First-principles data

Task: estimate the r²SCAN result for ordered Zr0.5Ti0.5PdSn (P-4m2) (at 2 GPa).
Answer: wavenumber of the lowest-lying optical phonon at the Brillouin zone centre (negative if imaginary) 103.4 cm^-1

Task: estimate the PET-OMat-S+D3(BJ) (machine-learned potential) result for AuGaGeSe4 (I-4).
Answer: wavenumber of the lowest-lying optical phonon at the Brillouin zone centre (negative if imaginary) 37.13 cm^-1

Task: estimate the MACE-MPA-0 (machine-learned potential) result for Ba8As4OH2 (I4/mmm).
Answer: wavenumber of the lowest-lying optical phonon at the Brillouin zone centre (negative if imaginary) -105.5 cm^-1

Task: estimate the GGA-PBEsol result for trigonal Ti2C (R-3m).
Answer: wavenumber of the lowest-lying optical phonon at the Brillouin zone centre (negative if imaginary) 273.0 cm^-1

Task: estimate the MACE-MPA-0+D3(BJ) (machine-learned potential) result for the hafnium zirconium tin oxide HfZr2SnO8 (I-4).
Answer: wavenumber of the lowest-lying optical phonon at the Brillouin zone centre (negative if imaginary) 19.43 cm^-1

Q: What does GGA-PBEsol give for the yttrium scandium indium nitride YScInN3 (P3m1) (+0.8% biaxial strain in the (10-10) plane)?
A: The wavenumber of the lowest-lying optical phonon at the Brillouin zone centre (negative if imaginary) is 97.43 cm^-1, the relative permittivity ε_r (electronic contribution, averaged over directions) is 9.441 and the long-wavelength index of refraction (isotropic average) is 3.073.

Task: estimate the PBEsol+D3(BJ) result for MgCdPI (P3m1) (+1% biaxial strain in the (0001) plane, other dimensions held).
Answer: wavenumber of the lowest-lying optical phonon at the Brillouin zone centre (negative if imaginary) 31.64 cm^-1

Q: What does GGA-PBE give for ordered MgZr0.5Ti0.5S3 (R3) (-3% uniaxial strain along [11-20])?
A: The wavenumber of the lowest-lying optical phonon at the Brillouin zone centre (negative if imaginary) is 89.01 cm^-1.

Task: estimate the PET-OMAD-S (machine-learned potential) result for PbSi7C8 (R3m).
Answer: wavenumber of the lowest-lying optical phonon at the Brillouin zone centre (negative if imaginary) 54.72 cm^-1

Q: What does GGA-PBE give for an ultrathin sheet of lithium aluminum chloride LiAlCl4?
A: The wavenumber of the lowest-lying optical phonon at the Brillouin zone centre (negative if imaginary) is 104.0 cm^-1.

Q: What does LDA give for rutile NiF2 (P42/mnm) (+3% biaxial strain in the (001) plane) (remark: doubtful)?
A: The wavenumber of the lowest-lying optical phonon at the Brillouin zone centre (negative if imaginary) is 121.2 cm^-1.

Q: What does MACE-MPA-0 (machine-learned potential) give for the yttrium tantalum oxide YTaO4 (P-4m2)?
A: The wavenumber of the lowest-lying optical phonon at the Brillouin zone centre (negative if imaginary) is -146.7 cm^-1.

Task: estimate the PET-MAD-S 1.6 (machine-learned potential) result for Cd6S5Se (P3m1).
Answer: wavenumber of the lowest-lying optical phonon at the Brillouin zone centre (negative if imaginary) 23.58 cm^-1

Q: What does GGA-PBE give for In2PAs (P-4m2) (+6.75% shear strain between [001] and [100])?
A: The wavenumber of the lowest-lying optical phonon at the Brillouin zone centre (negative if imaginary) is 57.61 cm^-1.

Q: What does MACE-MPA-0 (machine-learned potential) give for In2GaP3 (Cm)?
A: The wavenumber of the lowest-lying optical phonon at the Brillouin zone centre (negative if imaginary) is 59.05 cm^-1.

Q: What does r²SCAN+SOC give for ordered KTa0.5Nb0.5O3 (P4/mmm)?
A: The wavenumber of the lowest-lying optical phonon at the Brillouin zone centre (negative if imaginary) is -192.2 cm^-1.